Computed values

r2SCAN gives a (221)-oriented Hf8C3N2 surface (C2/m, monoclinic) a surface energy of 1.9 J m-2.
r2SCAN+rVV10 gives a (100)-oriented ZnGeAs2 surface (Pbam, orthorhombic) a surface energy of 0.4 J m-2.
PBEsol predicts that ReW3TaHf (R3m, rhombohedral) has a magnetic moment per atom of 0.0 μ_B/atom.
the Boltzmann equation for a metal (r2SCAN, scaled by Ziman's formula, with PBEsol's spin-orbit correction) predicts that NbTaC (P3m1, trigonal) (spin-orbit: if heavy) has a Ziman resistivity ρe-ph at T = 77 K (r²SCAN plus SOC correction, if any) of 2.72 micro-ohm cm.
HSE06+D3 gives Cu4Ge2HI4Br (P-3m1, trigonal) a computed energy gap of 1.3 eV.
r2SCAN+D4 gives Si6As8Se3 (P31m) a bulk modulus of 26 GPa.
r2SCAN+rVV10 gives ordered W0.5Mo0.5SeS (Pmc2_1, orthorhombic) (temperature: 300) a phonon thermal conductivity κph in the direction where it is highest, from the Boltzmann equation with r2SCAN at 300 K of 72.28 W/mK, an average LTC at 300 K excluding isotope scattering, from r2SCAN Boltzmann transport calculations of 46.37 W/mK, a τ_4ph⁻¹/τ_tot⁻¹ for heat-carrying modes (r2SCAN-BTE, T = 300 K) of 2.0 %, a phonon MFP at 50% of cumulative κL at 300 K from the Boltzmann transport equation with r2SCAN of 192.9 nm, a phononic thermal conductivity κph parallel to the crystallographic a axis at 300 K from the BTE at the r2SCAN level of 72.28 W/mK and a lattice thermal cond. κ_latt ∥ b (T = 300 K, r2SCAN, Boltzmann eq.) of 53.27 W/mK.
r2SCAN+U predicts that V2MnF6 (C2/m, monoclinic) has a magnetic moment per atom of 0.0 μ_B/atom.